Computed values

Ag3NbSe4 [I-42m] by r²SCAN+rVV10 => formation energy from the elements -0.37 eV per atom